With PBEsol, we obtain for a slab model of the (10-10) surface of MgCd2S3 (thickness ≈ 10 Å, indexed as {211} in the underlying cubic cell, Zn substituted for the outermost Cd) a mean distance to the nearest neighbour of 2.412 Å, a height between the outermost atoms of 8.506 Å and a distance from a replaced site to the nearest atom of the rest of the film of 2.228 Å. Calculations on perovskite YRuO3 (100) (thickness t = 5.8 Å) with r²SCAN yield a mean distance to the nearest neighbour of 2.022 Å, a distance between the film's outermost nuclei of 4.938 Å and a shortest distance between two atoms of 1.938 Å.